Calculated properties

Mg6GaSn (space group P4/mmm) | r2SCAN meta-GGA | lattice parameter a 4.397 Å | cell length c 8.732 Å
Al5Ag (space group P3m1) | r2SCAN meta-GGA | lattice parameter a 2.853 Å | cell length c 27.54 Å